DFT results

Calculations on Ti2CO (space group P-3m1) with PBEsol yield a volume of 9.7 Å³/atom.
With PET-MAD-S 1.6 (machine-learned potential), we obtain for orthorhombic scandium indium aluminum nitride ScIn2AlN4 (space group #65) (uniaxially strained by -2% along [001]) a volume of 11.1 Å³/atom.